DFT results

Nb6Mo5Co (Immm); PBEsol; bulk modulus: 228 GPa
CMo2N3Nb2 (P2/m, No. 10); PBEsol; lowest optical phonon at the zone centre (negative if imaginary): 178.0 cm⁻¹
Cd2HgTe4Zn (Pmm2, No. 25), neutral cadmium on the zinc site, 32-atom host supercell; r2SCAN; mean outward shift of the defect site's first shell of neighbours: 0.152 Å; largest shift of a host atom: 0.157 Å
Ge4La3Pt2 (010) surface (C2/m, No. 12), 6.5 Å thick; PBEsol; work function: 3.78 eV
MgMnSi (P4/nmm); HSE06; density of states within about 0.4 eV of the Fermi level: 0.322 states/eV per atom; spin polarisation near the Fermi level: 10.42 %; largest spin moment on one atom: 3.344 μB
TaSe2 (P-6m2), Ge substituting for Se (site 1 of 4), 1 in 24; r2SCAN+D3(BJ); density of states within about 0.4 eV of the Fermi level: 0.627 states/eV per atom
MgPb7Se8 (P-1, No. 2), neutral lead on the selenium site (site 3 of 4), 32-atom simulation cell, with respect to the elemental phases; r2SCAN+rVV10 (remark: doubtful: it includes the strain energy of another functional's geometry); formation energy: 3.29 eV
BZr2 (R3m, No. 160); PBEsol; density of states within about 0.4 eV of the Fermi level: 0.822 states/eV per atom
Zn4SSe3 (P-43m), As substituting for S, 1 in 4; PBEsol; substitution energy: 2.26 eV
GaMgZn (110) surface (C2/m, No. 12), 11.1 Å thick; r2SCAN; work function: 4.44 eV
ordered Hf0.5Zr2.5In2 (110) surface (P4/mmm, No. 123), 6.6 Å thick; PET-OMat-S (machine-learned potential); surface energy: 1.27 J/m²
Sc2SeS (P63/mmc), (11-20) surface, 9.2 Å film; r2SCAN; surface energy: 1.13 J/m²
MgPd2Pt (P4/mmm, No. 123), substitutional gold impurity at the palladium site, 1 out of 16; HSE03; density of states within about 0.4 eV of the Fermi level: 0.621 states/eV per atom
Cs2S2Se (Cmc21, No. 36), neutral missing cesium atom (site 1 of 2), 40-atom simulation cell, with respect to the elemental phases; LDA (remark: doubtful: it includes the strain energy of another functional's geometry); formation energy: 3.30 eV
In5GaP3As3 (Cm), neutral In vacancy (site 5 of 5), 36-atom cell; r2SCAN; mean outward shift of the defect site's first shell of neighbours: -0.190 Å; largest shift of a host atom: 0.255 Å
KScTe4 (P4/nbm, No. 125); PBEsol; density of states within about 0.4 eV of the Fermi level: 0.301 states/eV per atom; shear modulus (Hill average): 17.84 GPa; Young's modulus (Hill average): 45.12 GPa; elastic constant C11: 73.28 GPa; elastic constant C12: 45.40 GPa; elastic constant C13: 11.07 GPa
Ag7Au3In2 (P2/m, No. 10), substitutional cadmium impurity at the indium site, 1 out of 4; SevenNet-0 (machine-learned potential); substitution energy: 0.14 eV
ZrAsS (Immm), (100) surface, 8.9 Å film; LDA; work function: 4.44 eV
AlNbRu2 (Fm-3m, No. 225), substitutional lithium impurity at the niobium site, doped with 25% lithium; WC; density of states within about 0.4 eV of the Fermi level: 0.636 states/eV per atom
Ga8S4SeTe3 (P1, No. 1), neutral selenium on the tellurium site (site 1 of 3), 32-atom host supercell; GW (G0W0@PBEsol); calculated widest gap near the Fermi level: 1.775 eV; calculated gap between filled and empty levels: 1.775 eV
IrPTe (Pca21, No. 29), substitutional selenium impurity at the phosphorus site, 1 out of 8; r2SCAN+D3(BJ); substitution energy: 1.25 eV
LiSnBr3 (R3c), (11-20) surface, 10.8 Å film; HSE06; calculated band gap: 3.39 eV
BInP2 (11-20) surface (P3m1, No. 156), 7.2 Å thick; HSE06; calculated smallest direct gap: 1.641 eV
TaSiC2 (P-4m2), Zr substituting for Ta, 1 in 8; optB88-vdW; density of states within about 0.4 eV of the Fermi level: 0.266 states/eV per atom